Ru (ruthenium) (P63/mmc), uniaxial tension along [0001] superimposed on a constant hydrostatic tensile stress of 2 GPa, other stress components relaxed, stress and strain relative to the hydrostatic state by r²SCAN (remark: past the first instability in r2SCAN) -> lowest vibrational frequency of a small supercell strained 7.5% in tension (rigid translations removed, imaginary shown as negative) -1.33 THz, lowest vibrational frequency of a small supercell strained 10% in tension (rigid translations removed, imaginary shown as negative) -3.19 THz, lowest vibrational frequency of a small supercell strained 15% in tension (rigid translations removed, imaginary shown as negative) -4.73 THz
GaN(0001), with three Cl for every four top Ga atoms, etch step *GaCl + HCl(g) → *GaCl-Cl + H (on 1 N) (HCl splitting its H-Cl bond), at a site where one N atom starts bonded to Ga at 1.93, Ga at 1.94, Ga at 1.95, Ga at 1.98 Å, 1.05 nm² cell by HSE06-D3(BJ)//r2SCAN+rVV10 (remark: not checked against measurements; a higher saddle may lie on the way; a lower path may exist; the polar slab has an unscreened field; the saddle covers only a later part of the step; the saddle covers only part of the step) -> Eb,rev 1.06 eV
diffusion of the Co vacancy in bulk B20 CoSi by r2SCAN+rVV10 (remark: the same calculation in r2SCAN missed its lab check; the saddle's electronic state is unsure) -> migration barrier Em 3.46 eV
a-InGaZnO (In:Ga:Zn = 1:3:2), Zn atom (bonded to 4 O at 1.92 to 1.99 Å), pristine, quenched model 7 by r²SCAN (remark: such values missed their lab check; a learned potential made the glass) -> ⁶⁷Zn NQCC (C_Q) 9.4 MHz, EFG asymmetry parameter η 0.55
rearranged form of fluorinated wurtzite ZnO(10-10), with F, after replacing 4.5 O per nm² by 2 F each, reaction O(surface) + F2(g) → 2 F(surface) + 1/2 O2(g), 1.34 nm² cell by RPBE//r2SCAN+rVV10 (remark: not checked against measurements; a rebuilt layer, which a real surface needn't reach) -> integral reaction energy at this coverage, averaged from zero coverage -3.65 eV
a-InGaZnO (In:Ga:Zn = 1:2:1), interstitial H (charge 0; as H on metal; nearest metals Zn at 1.7 Å, Ga at 2.5 Å, Ga at 2.8 Å, Ga at 2.9 Å and In at 2.9 Å) by LAK on r2SCAN geometries (remark: not checked against measurements; a learned potential made the glass; this form is never the stable one in HSE06) -> standard deviation of the full EPR spectrum due to In, Ga and H hyperfine splittings 18.3 mT, residual In, Ga and H hyperfine-induced ESR width without the dominant nucleus (SD of the full spectrum about its centre) 3.6 mT, effective fraction of the ~170-atom cell over which the spin is delocalised (participation ratio) 0.035
amorphous SiO2 with 4.1×10¹⁴ OH/cm², full inhibitor layer of pyridine (bound by pyridine → pyridine*), 1.45 nm² slab cell, inhibitor loading 2.1 molecules/nm² by HSE06-D3(BJ)//r2SCAN+rVV10 (remark: r2SCAN+rVV10 missed its lab check on layers' densities and losses; one more molecule would fit; one patch of a glass that a learned potential made; the slab has a lower form; this layer may not form) -> layer-averaged reaction energy per molecule -1.00 eV, ΔE for re-adding the most weakly bound molecule to the layer -0.79 eV
clean a-InGaZnO4 slab, surface O atom (bonded to Ga and In, and to O of the adsorbate; 2.3 Å below the adsorbate-free surface's top heavy atom) beside adsorbed atomic O, adsorbed at a surface density of 0.86 × 10¹⁴ per cm² by PBEsol ΔSCF on r2SCAN+rVV10 geometries (remark: its lab check passed, but had no case like this; one small patch, and a learned potential made the glass; a bond of the surface opens; less sure, as electrons probably drifted into a level that the hole pulls down) -> O 1s core-level binding energy (CLBE, from the surface's pre-adsorption vacuum level, aligned to one measured peak) 538.00 eV, EB(O 1s) − EB(substrate O 1s) 1.91 eV